a-SiBCN (8 at.% H, Si₂₈B₂₄N₅₄C₈H₁₀ supercell), reaction B-C + HF → B-F + H-C of one molecule with one B-C bond, at one 1.55 Å bond picked for a low transition state, with the attacked B bonded to 2 N and 1 C, and the leaving C to 3 B and 1 Si at angles of 93°, 99° and 105° to the bond, with the molecule beside it, before it reacts
functional: r2SCAN+rVV10
remark: the glass is a bond-switching model
distance between the attacked B and the leaving C: 1.55 angstrom
B–F_mol distance at the attacked B: 3.11 angstrom
distance between the attacking molecule's fluorine and the transferring hydrogen: 0.99 angstrom
distance between the leaving C and the transferred H: 3.07 angstrom